bare wurtzite ZnO(10-10), ordered monolayer of the carboxylic acid C12H22O2 (R-COOH → RCOO* + H*, R = undec-10-enyl, H* on a surface anion), 2.98 molecules per nm², 1 per cell | rev-vdW-DF2 (remark: this kind of calculation missed its lab check) | SAM thickness (uncoated surface's top atom to molecules' top atom, H atoms excluded) 9.5 angstrom
F-43m phase of AlAs with Mg-for-Al substitution at 6.25% of the Al positions (doping level 1.4×10²¹ cm⁻³), neutral dopants arranged periodically, fixed undoped r2SCAN cell, without spin-orbit interaction | LAK on r²SCAN geometries (remark: the same calculation in HSE06 missed its lab check) | calculated hole-induced band gap change in the pristine host (jellium model, equal carrier density) 0.042 eV | optical mass m_opt with the acceptors replaced by host atoms and jellium at the same hole count 0.598 m0 | unscreened plasma energy of the pristine host with as many holes and a uniform compensating background charge 1.77 eV